We ran PBE0-D3(BJ)//ωB97X-D3(BJ) on the product complex of the gas-phase abstraction Ru(CH2CHCHCH2)(PhEt) + OH → Ru(cyclo[C(CHCH3)CHCHCHCHCH])(CH2CHCHCH2) + H2O (doublet; PhEt: ethylbenzene) (remark: not checked against measurements) and found that its H − H(separated reactants) at 298 K is -139.7 kJ mol⁻¹. When the product-side complex on the gas-phase abstraction pathway from RuOF4 + H to RuOF3 + HF (spin-1/2 state) is calculated with PW6B95-D3(BJ)//ωB97X-D3(BJ) (remark: not checked against measurements), the H − H(separated reactants) at 298 K is -324.0 kJ mol⁻¹. When the product complex for the gas-phase ligand-exchange reaction RhF6 + Al(CH3)3 → Rh(CH3)F5 + Al(CH3)2F (quartet spin state) is calculated with r2SCAN-D4//ωB97X-D3(BJ) (remark: not checked against measurements), the H − H(separated reactants) at 298 K is -569.2 kJ mol⁻¹. When an intermediate of the gas-phase insertion ZrCl4 + SiF2 → Zr(SiClF2)Cl3 (singlet, with both the old and the new bonds) is calculated with PW6B95-D3(BJ)//ωB97X-D3(BJ) (remark: not checked against measurements), the H − H(separated reactants) at 298 K is -49.5 kJ mol⁻¹. When an intermediate of the gas-phase ligand exchange ZrF4 + AlI3 → ZrF3I + AlFI2 (singlet, with both the old and the new bonds, off the path) is calculated with PBE0-D3(BJ)//ωB97X-D3(BJ) (remark: not checked against measurements), the H − H(separated reactants) at 298 K is -105.2 kJ mol⁻¹. We ran ωB97M-V//ωB97X-D3(BJ) on the pre-reaction complex of the gas-phase insertion SiH3N(CH3)2 + SiH2 → CH3N(CH3)SiH2SiH3 (2S+1 = 1) (remark: not checked against measurements) and found that its H − H(separated reactants) at 298 K is -124.1 kJ mol⁻¹. When the reactant complex of the gas-phase abstraction Pt(acac)2 + OH → Pt(CH3C(O)CHC(CH2)O)(acac) + H2O (doublet; acac: acetylacetonate) is calculated with PBE0-D3(BJ)//ωB97X-D3(BJ) (remark: not checked against measurements), the H − H(separated reactants) at 298 K is -29.7 kJ mol⁻¹. When an intermediate of the gas-phase ligand exchange Ru(C2H5)Cp(CO)2 + Al(CH3)3 → Ru(CH3)Cp(CO)2 + Al(C2H5)(CH3)2 (spin singlet, original and newly formed bonds coexisting) is calculated with PBE0-D3(BJ)//ωB97X-D3(BJ) (remark: not checked against measurements), the H − H(separated reactants) at 298 K is 104.9 kJ mol⁻¹. When the reactant complex of the gas-phase oxidative addition RhCp + CH3OH → RhH(CH3O)Cp (spin triplet) is calculated with PW6B95-D3(BJ)//ωB97X-D3(BJ) (remark: not checked against measurements), the H − H(separated reactants) at 298 K is -59.5 kJ mol⁻¹. When the reactant complex of the gas-phase reaction Si(OCH3)3(CH2CH2CH3) + SiH3OH → Si(OCH3)2(OSiH3)(CH2CH2CH3) + CH3OH (singlet; second reactant: a molecular model of a lone silanol, in its smallest model; surface modeled: silica) is calculated with PW6B95-D3(BJ)//ωB97X-D3(BJ) (remark: not checked against measurements), the H − H(separated reactants) at 298 K is -31.4 kJ mol⁻¹. When an intermediate of the gas-phase ligand exchange Rh(CH2CHCH2)3 + AlH(CH3)2 → RhH(CH2CHCH2)2 + Al(CH2CHCH2)(CH3)2 (singlet, with both the old and the new bonds) is calculated with ωB97M-V//ωB97X-D3(BJ) (remark: not checked against measurements), the H − H(separated reactants) at 298 K is -93.7 kJ mol⁻¹. We ran PW6B95-D3(BJ)//ωB97X-D3(BJ) on the reactant complex (RC) of the silylation RhCl(PF3)2(g) + SiH4(g) → Rh(SiH3)(PF3)2(g) + HCl(g) (2S+1 = 1) (remark: not checked against measurements) and found that its H − H(separated reactants) at 298 K is -75.1 kJ mol⁻¹. When the pre-reaction complex in the gas-phase reaction of HfCl4 with cyclo[OSiH2OSiH2OSiH2OSiH2] to give Hf(OSiH2OSiH2OSiH2OSiH2Cl)Cl3 (singlet; second reactant: a molecular model of a siloxane ring of four Si; surface modeled: silica) is calculated with ωB97M-V//ωB97X-D3(BJ) (remark: not checked against measurements), the H − H(separated reactants) at 298 K is -52.4 kJ mol⁻¹. We ran r2SCAN-D4//ωB97X-D3(BJ) on the prereaction complex for the ligand exchange SiHCl3(g) + Al(C2H5)3(g) → SiCl3CH2CH3(g) + AlH(C2H5)2(g) (2S+1 = 1) (remark: not checked against measurements) and found that its H − H(separated reactants) at 298 K is -20.9 kJ mol⁻¹. We ran PW6B95-D3(BJ)//ωB97X-D3(BJ) on the reactant complex of the gas-phase protolysis Rh(C2H4)2Cp + HCOOH → Rh(C2H4)2(HCOO) + CpH (2S+1 = 1) (remark: not checked against measurements) and found that its H − H(separated reactants) at 298 K is -35.2 kJ mol⁻¹. When the reactant complex of the gas-phase oxidative addition Ru(dmbd)(CO)2 + CH3OH → RuH(CH3O)(dmbd)(CO)2 (singlet; dmbd: 2,3-dimethylbutadiene) is calculated with ωB97M-V//ωB97X-D3(BJ) (remark: not checked against measurements), the H − H(separated reactants) at 298 K is -69.5 kJ mol⁻¹. When the product complex of the gas-phase reaction Al(CH3CH(CH3)O)(CH3)2 + Si(OCH3)(OSiH3)3 → Al(CH3CH(CH3)O)(CH3O)(CH3) + Si(CH3)(OSiH3)3 (singlet; second reactant: a molecular model of a methoxy group; surface modeled: silica) is calculated with r2SCAN-D4//ωB97X-D3(BJ) (remark: not checked against measurements), the H − H(separated reactants) at 298 K is -131.8 kJ mol⁻¹. We ran PW6B95-D3(BJ)//ωB97X-D3(BJ) on the reactant complex of the gas-phase ligand exchange Pt(MeCp)(CH3)3 + Al(CH3)2Cl → Pt(MeCp)(CH3)2Cl + Al(CH3)3 (2S+1 = 1) (remark: not checked against measurements) and found that its H − H(separated reactants) at 298 K is -33.6 kJ mol⁻¹. We ran r2SCAN-D4//ωB97X-D3(BJ) on the reactant-side complex (gas-phase protolysis, MoO2Br2 + CH3OH → MoO2(CH3O)Br + HBr) (2S+1 = 1) (remark: not checked against measurements) and found that its H − H(separated reactants) at 298 K is -41.3 kJ mol⁻¹. We ran PBE0-D3(BJ)//ωB97X-D3(BJ) (ωB97X-V for some structures) on the prereaction complex for the ligand exchange MoF5(g) + Al(CH3)2Cl(g) → MoClF4(g) + Al(CH3)2F(g) (spin-1/2 state) (remark: not checked against measurements) and found that its H − H(separated reactants) at 298 K is -114.8 kJ mol⁻¹. When an intermediate of the gas-phase ligand exchange RhCp(CO)2 + AlCl3 → RhCl(CO)2 + AlCpCl2 (spin singlet, original and newly formed bonds coexisting) is calculated with ωB97M-V//ωB97X-D3(BJ) (remark: not checked against measurements), the H − H(separated reactants) at 298 K is -30.1 kJ mol⁻¹. We ran PBE0-D3(BJ)//ωB97X-D3(BJ) on an intermediate of the gas-phase ligand exchange Pt(acac)2 + SiH2Cl2 → Pt(acac)Cl + SiH2ClOC(CH3)(CHC(CH3)(O)) (singlet, with both the old and the new bonds; acac: acetylacetonate) (remark: not checked against measurements) and found that its H − H(separated reactants) at 298 K is 41.4 kJ mol⁻¹. We ran ωB97M-V//ωB97X-D3(BJ) on the pre-reactive complex in the gas-phase reaction of MoOF4 with Si(NH2)(OSiH3)3 to form MoO(NHSi(OSiH3)3)F3 and HF (singlet; second reactant: a molecular model of an amino group on oxide; surface modeled: silicon oxynitride) (remark: not checked against measurements) and found that its H − H(separated reactants) at 298 K is -90.1 kJ mol⁻¹. We ran ωB97M-V//ωB97X-D3(BJ) on a gas-phase ligand-exchange intermediate (reactants AlH(CH3)2 + AlCl3, products AlH(CH3)Cl + Al(CH3)Cl2) (spin singlet, original and newly formed bonds coexisting) (remark: not checked against measurements) and found that its H − H(separated reactants) at 298 K is -118.4 kJ mol⁻¹. We ran r2SCAN-D4//ωB97X-D3(BJ) on the product complex of the gas-phase reaction HfCp2Cl2 + Si(NH2)3 → HfCp2Cl + SiCl(NH2)3 (doublet; second reactant: a molecular model of a K centre, which is a threefold Si with an unpaired electron; surface modeled: silicon nitride) (remark: not checked against measurements; strong spin-orbit coupling is left out) and found that its H − H(separated reactants) at 298 K is -90.6 kJ mol⁻¹. When the reactant complex of the gas-phase abstraction Ir(EtCp)(cod) + H → Ir(cyclo[CH2CH2CHCHCH2CHCHCH])(EtCp) + H2 (doublet; cod: 1,5-cyclooctadiene) is calculated with r2SCAN-D4//ωB97X-D3(BJ) (remark: not checked against measurements), the H − H(separated reactants) at 298 K is -1.1 kJ mol⁻¹. We ran r2SCAN-D4//ωB97X-D3(BJ) on the product complex of the gas-phase ligand exchange Ir(acac)(CO)2 + SiH2Cl2 → IrCl(CO)2 + SiH2ClOC(CH3)(CHC(CH3)(O)) (singlet; acac: acetylacetonate) (remark: not checked against measurements) and found that its H − H(separated reactants) at 298 K is -25.4 kJ mol⁻¹. When the prereactive complex for MoO2Br2(g) + Si(NH2)(OSiH3)3(g) → MoO(NHSi(OSiH3)3)(OH)Br2(g) (singlet; second reactant: a molecular model of an amino group on oxide; surface modeled: silicon oxynitride) is calculated with PW6B95-D3(BJ)//ωB97X-D3(BJ) (remark: not checked against measurements), the H − H(separated reactants) at 298 K is -88.8 kJ mol⁻¹. When the reactant complex of the gas-phase protolysis Nb((CH3)3CN)(N(CH3)2)3 + HCOOH → Nb((CH3)3CN)(N(CH3)2)2(HCOO) + HN(CH3)2 (2S+1 = 1) is calculated with PW6B95-D3(BJ)//ωB97X-D3(BJ) (remark: not checked against measurements), the H − H(separated reactants) at 298 K is -41.2 kJ mol⁻¹. We ran ωB97M-V//ωB97X-D3(BJ) on the reactant complex of the gas-phase oxidative addition Ir(EtCp) + SiH2Cl2 → IrH(SiHCl2)(EtCp) (spin triplet) (remark: not checked against measurements; strong spin-orbit coupling is left out) and found that its H − H(separated reactants) at 298 K is -106.0 kJ mol⁻¹. When an intermediate of the gas-phase ligand exchange Ni(CH2CHCH2)2 + AlH3 → NiH(CH2CHCH2) + AlH2(CH2CHCH2) (singlet, with both the old and the new bonds) is calculated with ωB97M-V//ωB97X-D3(BJ) (remark: not checked against measurements), the H − H(separated reactants) at 298 K is -99.1 kJ mol⁻¹. We ran r2SCAN-D4//ωB97X-D3(BJ) on the product complex of the gas-phase reaction Hf(N(CH3)2)3Cp + Si(NH2)4 → Hf(NHSi(NH2)3)(N(CH3)2)2Cp + HN(CH3)2 (singlet; second reactant: a molecular model of an amino group; surface modeled: silicon nitride) (remark: not checked against measurements) and found that its H − H(separated reactants) at 298 K is -53.2 kJ mol⁻¹.